DFT results

Formula & Space group & Case & Theory & Result \\
\hline
monoclinic Hf$_2$WTiO$_8$ & C2, monoclinic & N$_\text{O}$ defect (next to 2 Hf and 1 W), on 1 of 24 sublattice sites & r2SCAN meta-GGA & lattice constant a 5.561 Å; lattice constant b 10.14 Å; lattice constant c 5.560 Å; mean distance from the doped site to its 3 nearest neighbours 2.000 Å; change in volume per atom -0.093 % \\
Cu2ZnAlSe4 & I-42m & - & r2SCAN meta-GGA & lattice constant a 5.518 Å; lattice constant c 11.35 Å \\
trigonal HfZrAsP & P-3m1, trigonal & - & r2SCAN meta-GGA & lattice constant a 3.736 Å; lattice constant c 12.63 Å; density 8.169 g/cm³; mean distance to the nearest neighbour 2.622 Å; shortest distance between two atoms 2.574 Å \\
trigonal TiNi$_3$Zn$_2$ & P-3m1, trigonal & Co$_\text{Ni}$ defect (next to 1 Ti and 7 Zn), x_Co = 16.7% & r2SCAN meta-GGA & lattice constant a 4.090 Å; lattice constant c 9.945 Å; mean distance from the doped site to its 8 nearest neighbours 2.487 Å; change in volume per atom -0.411 % \\
orthorhombic ordered Cd$_{0.5}$Zn$_{0.5}$Se & Pmn2$_1$, orthorhombic & - & r2SCAN meta-GGA & lattice constant a 4.144 Å; lattice constant b 7.292 Å; lattice constant c 6.790 Å \\
defect chalcopyrite CoGa$_2$S$_4$ & - & In$_\text{Co}$ defect, x_In = 20% & r2SCAN meta-GGA & lattice constant a 5.328 Å; lattice constant c 10.38 Å; mean distance from the doped site to its 4 nearest neighbours 2.472 Å; change in volume per atom 1.843 % \\
monoclinic P$_2$S$_5$ & C2/c, monoclinic & Si$_\text{P}$ defect, on 1 of 8 sublattice sites & r2SCAN+D3(BJ) & lattice constant a 12.15 Å; lattice constant b 6.390 Å; lattice constant c 9.363 Å; mean distance from the doped site to its 4 nearest neighbours 2.135 Å; change in volume per atom 1.440 % \\
tetragonal Ti$_4$MoRh$_{11}$ & P4/mmm, tetragonal & middle dopant pair & r2SCAN meta-GGA & lattice constant a 7.726 Å; lattice constant c 7.570 Å; shortest distance between the two Mo atoms 3.785 Å \\